Q: What does rev-vdW-DF2 give for interstitial B in the subsurface of Al/Ru-terminated RuAl(110) (energetically most favourable site 2.15–4.3 Å into the slab, at 1.3 B atoms per square nanometre)?
A: The B height above the topmost atoms of the clean surface is -3.11 Å, the B–Al nearest-neighbour distance is 1.99 Å, the B–Ru nearest-neighbour distance is 2.05 Å and the Bader charge on B is -0.87 e.